Simulation summary

Formula & Case & Method & Remark & d_SAM (top uncoated-surface atom to top adsorbate atom, excl. H) [Å] \\
\hline
bare Rh(111) & ordered monolayer of the alkyne C20H38 (R-C≡CH → RCC* + ½ H2, R = octadecyl), 4.6 molecules per nm², 2 per cell & rev-vdW-DF2 & this kind of calculation missed its lab check & 20.6 \\
bare WC(0001), ending in W & ordered monolayer of the amine C10H6F17N (R-NH2 → RNH2*, R = 1H,1H,2H,2H-perfluorodecyl), 3.42 molecules per nm², 1 per cell & rev-vdW-DF2 & this kind of calculation missed its lab check & 14.2 \\
bare rutile SnO2(110) & ordered monolayer of the sulfonic acid C4H10O3S (R-SO3H → RSO3* + H*, R = butyl, H* on a surface anion), areal density 3.11 nm⁻², 2-molecule supercell & rev-vdW-DF2 & this kind of calculation missed its lab check; sensitive to the slab's thickness & 4.5 \\
bare rutile GeO2(110) & ordered monolayer of the thiol C10H5F17S (R-SH → RS* + H*, R = 1H,1H,2H,2H-perfluorodecyl, H* on a surface anion), areal density 2.24 nm⁻², 2-molecule supercell & rev-vdW-DF2 & this kind of calculation missed its lab check; sensitive to the slab's thickness & 9.9 \\
4H-SiC(0001), with one OH on each top Si atom & ordered monolayer of the aminosilane C16H34F3NSi (O-H* + R-SiMe2(NMe2) → O-SiMe2R* + HNMe2, R = 12,12,12-trifluorododecyl), 2.44 molecules per nm², 1 per cell & rev-vdW-DF2 & this kind of calculation missed its lab check; on the hexagonally stacked one of this polytype's two terraces & 10.4 \\
bare AlN(10-10) surface & ordered monolayer of the sulfonic acid C8H18O3S (R-SO3H → RSO3* + H*, R = octyl, H* on a surface anion), areal density 4.32 nm⁻², 2-molecule supercell & rev-vdW-DF2 & this kind of calculation missed its lab check & 11.0 \\
bare Ta(110) surface & ordered monolayer of C6H6O (R-OH → RO* + ½ H2, R = phenyl), areal density 3.72 nm⁻², 2-molecule supercell & rev-vdW-DF2 & this kind of calculation missed its lab check; a ring has leant over, and binds through its carbons & 4.0 \\
bare MgO(100) surface & ordered monolayer of the amine C12H27N (R-NH2 → RNH2*, R = dodecyl), areal density 3.79 nm⁻², 1-molecule supercell & rev-vdW-DF2 & this kind of calculation missed its lab check & 12.0 \\
bare Al(111) & ordered monolayer of the carboxylic acid C5H10O2 (R-COOH → RCOO* + ½ H2, R = butyl), 4.84 molecules per nm², 1 per cell & rev-vdW-DF2 & this kind of calculation missed its lab check & 7.0 \\
bare GaN(10-10) & ordered monolayer of the thiol C12H23F3S (R-SH → RS* + H*, R = 12,12,12-trifluorododecyl, H* on a surface anion), 3.04 molecules per nm², 1 per cell & rev-vdW-DF2 & this kind of calculation missed its lab check & 11.0 \\
bare Ir(111) surface & ordered monolayer of the amine C6H7N (R-NH2 → RNH2*, R = phenyl), areal density 4.49 nm⁻², 2-molecule supercell & rev-vdW-DF2 & this kind of calculation missed its lab check; not every molecule is bonded to the surface & 5.9 \\
bare Cu(100) surface & ordered monolayer of the carboxylic acid C13H23F3O2 (R-COOH → RCOO* + ½ H2, R = 12,12,12-trifluorododecyl), areal density 3.16 nm⁻², 1-molecule supercell & rev-vdW-DF2 & this kind of calculation missed its lab check & 12.3 \\